DFT results

At the DFT-r2SCAN level, Ru$_{2}$Ge in P$\bar{6}$2m shows a cell volume per atom of 14.3 Å³/atom.